{"formula": "gaseous AsFCl", "case": "name: chlorofluoroarsenic", "xc": "ωB97X-D3(BJ)", "zero-point energy [eV]": 0.084}
{"formula": "one layer of pseudomorphic Nb on W(110)", "xc": "RPBE", "remark": "the added element's arrangement is assumed", "work function [eV]": 4.4}
{"formula": "gaseous SrF", "case": "name: strontium monofluoride", "xc": "binary-encounter-Bethe (BEB) theory on Hartree-Fock orbitals with an ωB97M-V threshold", "remark": "not checked against measurements", "total electron-impact ionization cross section at 50 eV [Å²]": 5.78, "total electron-impact ionization cross section at 70 eV [Å²]": 5.47, "total electron-impact ionization cross section at 100 eV [Å²]": 4.95, "total electron-impact ionization cross section at 200 eV [Å²]": 3.70, "total electron-impact ionization cross section at 500 eV [Å²]": 2.14, "total electron-impact ionization cross section at 1000 eV [Å²]": 1.29}
{"formula": "a-HfO2 with a surface OH coverage of 6.7 per nm²", "case": "diethyl sulfide adsorbed, 1.19 nm² cell", "xc": "transition-state theory on optB88-vdW//r2SCAN+rVV10", "remark": "not checked against measurements; one patch of a glass that a learned potential made", "Arrhenius activation energy of molecular desorption (250 °C) [eV]": 1.16, "log10 of the rate constant of molecular desorption in s⁻¹ (150 °C)": 3.1, "log10 of the rate constant of molecular desorption in s⁻¹ (250 °C)": 5.7, "log10 of the rate constant of molecular desorption in s⁻¹ (350 °C)": 7.5, "log10 of the rate constant of molecular desorption in s⁻¹ (450 °C)": 8.8}
{"formula": "bare Cu(111) surface", "case": "reaction HfCp(NMe2)3 → Hf(C5H5)(NMe2)2* + NMe2* (HfCp(NMe2)3 = (cyclopentadienyl)tris(dimethylamido)hafnium) at a full inhibitor layer of 1-octanethiol (bound by OctSH → C8H17S* + ½ H2; 6.1 per nm²), 1.48 nm² cell, gas at 10 Pa", "xc": "transition-state theory on rev-vdW-DF2//r2SCAN+rVV10", "remark": "not checked against measurements; a surface atom is drawn up, over an unknown barrier; from a constrained structure, not a true saddle; its electronic state is in doubt; with estimated vibrations", "Arrhenius activation energy of the reaction from the adsorbed state (250 °C) [eV]": 4.34, "log10 of the rate constant of the reaction from the adsorbed state in s⁻¹ (250 °C)": -32.0, "log10 of the reaction probability per collision (250 °C)": -47.8}
{"formula": "clean W(110) surface versus an a-SiO2 surface with 4.1 OH groups per nm²", "case": "initial uptake of HfCl4 after the inhibitor trimethoxy(phenyl)silane (100 Pa; a layer with a one-molecule gap in each cell wherever it stays), precursor at 10 Pa", "xc": "transition-state theory on rev-vdW-DF2//r2SCAN+rVV10 (no better than guessing on published processes)", "remark": "this method missed its lab check on sticking probabilities; first steps on ideal surfaces, not a film's selectivity; one patch of a glass that a learned potential made; the slab has a lower form; this approach missed its lab check on selectivity; uptake on W(110) may be too high", "log10 of the uptake rate on W(110) over that on SiO2 (150 °C)": 0.1, "log10 of the uptake rate on W(110) over that on SiO2 (250 °C)": 0.4, "log10 of the uptake rate on W(110) over that on SiO2 (350 °C)": 1.0}
{"formula": "amorphous 4:1:1 indium-gallium-zinc oxide", "case": "In atom (with a share of the trapped electrons; neighbours O at 2.09, 2.18, 2.19 and 2.43 Å; nearest metal Zn at 2.64 Å; 1.78 Å from the defect) at an O vacancy holding one H (charge -1; as H on metal; the missing O was bonded to 2 In, 1 Ga and 1 Zn; nearest metals Zn at 1.8 Å, In at 1.8 Å, Zn at 2.5 Å, In at 2.7 Å and In at 3.5 Å)", "xc": "r2SCAN ΔSCF", "remark": "not checked against measurements; a learned potential made the glass; it may ionize in a larger cell; metals trap two of the electrons, and in HSE06 such forms are almost never as stable as charge +1; without the cell's charged background, about 0.2 eV higher per unit of positive charge", "core-level In 3d binding-energy shift (relative to its element's mean in the defect-free film) [eV]": -0.50}
{"formula": "a-SiO2 with a surface OH coverage of 4.1 per nm²", "case": "reaction benzotriazole → C6H4N3* + H* (by N-H scission, opening one of the surface's Si-O bonds), 1.45 nm² cell, gas at 10 Pa", "xc": "transition-state theory on rev-vdW-DF2//r2SCAN+rVV10", "remark": "this method missed its lab check on sticking probabilities; one patch of a glass that a learned potential made; the slab has a lower form; with estimated vibrations", "log10 of the rate constant of the reaction from the adsorbed state in s⁻¹ (250 °C)": -4.0}
{"formula": "BPSG with an atomic ratio B:P:Si = 3:2:14 (modeled as Si28B6P4O75)", "case": "one NH3 molecule, at one cell's lowest site, centred 2.04 Å from the nearest atom of the undisturbed glass, closest contact N to B 1.61 Å", "xc": "r2SCAN on r2SCAN+rVV10 geometries", "remark": "not checked against measurements; the glass is a bond-switching model", "solution energy (from the free gas, negative if bound) [eV]": -1.23}
{"formula": "gas-phase dissociative electron attachment e⁻ + ZnH(hmds) → ZnH⁻ + hmds", "case": "hmds: bis(trimethylsilyl)amido", "xc": "r2SCAN-D4//ωB97X-D3(BJ)", "remark": "not checked against measurements", "thermochemical threshold energy at 0 K [eV]": 3.10}
{"formula": "Sc substituting for Al at the coincidence interface of Al3Sc(111) with Ti(0001)", "case": "one antisite atom per 0.87 nm², matched at 1:4 surface cells, rotated by 0°, Ti strained by -1.6% and -1.6%", "xc": "DFT (PBEsol)", "remark": "the same calculation in r2SCAN missed its lab check; an idealized interface, with no sites tried inside the Ti; the conductor would break within itself first", "Rice-Wang change in the work of separation per antisite atom (negative if embrittling) (antisite atom on the Al3Sc fracture surface) [eV]": -0.35}
{"formula": "MoOCl2* → MoOCl* + Cl* on Mo(111)", "xc": "optB88-vdW//rev-vdW-DF2", "remark": "this method puts whole depositions too far uphill", "reaction energy (each species adsorbed separately) [eV]": -0.15}